Task: estimate the PBEsol result for rhombohedral NbTaLiNaO6 [R3] (remark: doubtful: it includes the strain energy of another functional's geometry).
Answer: energy of mixing from NaLiNb2O6 and NaLiTa2O6 in the R3 structure 1.884 meV/atom

Task: estimate the PBE result for rhombohedral Nb3TaLi2Na2O12 [R3] (remark: doubtful: it includes the strain energy of another functional's geometry).
Answer: energy of mixing from NaLiNb2O6 and NaLiTa2O6 in the R3 structure 1.423 meV/atom